DFT results

At the r2SCAN meta-GGA level, the zirconium iron germanide Zr3FeGe3 (space group C2/m, monoclinic) shows a heat of formation of -0.74 eV per atom.
At the r²SCAN+rVV10 level, K2BeSnCl6 (space group R3) shows a calculated lowest direct bandgap including spin-orbit interaction of 4.45 eV.
According to r²SCAN+rVV10, C6H8KNO4 (space group C2/c, monoclinic) has a hole band mass in a direction inclined at 10° to [001] of 29 mₑ and a m_h* (∥ b) of 45 mₑ.
According to r²SCAN+U, Mn7SiO12 (space group I41/acd, tetragonal) has a hole effective density of states (Nv) at room temperature of 1.4e+21 per cm³, a VB1–VB2 splitting in the spin channel of the VBM of 0.00 eV and an energy distance to the opposite-spin VBM of 1.82 eV.
According to r2SCAN meta-GGA, the Ag-Ga-Sn compound AgGaSn2 (space group P4/mmm, tetragonal) has a real part ε_1 of the complex permittivity for 633 nm light of -30 and an absorptive part ε_2 of the complex permittivity for 633 nm light of 32.
According to r2SCAN meta-GGA, ordered Y3In0.75Al0.25 (space group P4/mmm, tetragonal) has a N(E_F) of 0.72 per eV per atom.
According to r2SCAN meta-GGA, the V-Mo-Ru compound V2MoRu5 (space group Fmm2, orthorhombic) has a heat of formation of -0.11 eV per atom.
At the r²SCAN+rVV10 level, the barium gold arsenide Ba2AuAs2 (space group C2/m, monoclinic) shows a per-atom electron population of the occupied As(4p) states of 4.4 and an arsenic 4p band centre (filled states only, Fermi level at zero) of -2.58 eV.